Sn2GeO4 in No. 7
functional: r²SCAN+rVV10
formation energy: -1.35 eV/atom

HfW4O12 in P-1
functional: r²SCAN+U
formation energy: -2.33 eV/atom

Nb2SeO6 in No. 2
functional: r²SCAN+rVV10
formation energy: -2.36 eV/atom

L12 Ni3Cu
functional: r²SCAN
formation energy: 0.05 eV/atom

SrYAlTiO6 in P42/n
functional: r²SCAN
formation energy: -3.50 eV/atom

Co3Ag3Sb4 (cobalt silver antimonide) in No. 6
functional: r²SCAN+rVV10
formation energy: 0.01 eV/atom

Cs10Sn4Te3 (cesium tin telluride) in No. 121
functional: r²SCAN+rVV10
formation energy: -0.81 eV/atom

HfSi2N4 in No. 62
functional: r²SCAN
formation energy: -1.43 eV/atom